V2Ru4GaAs (P4/mmm, tetragonal) / r2SCAN / formation energy: -0.4 eV per atom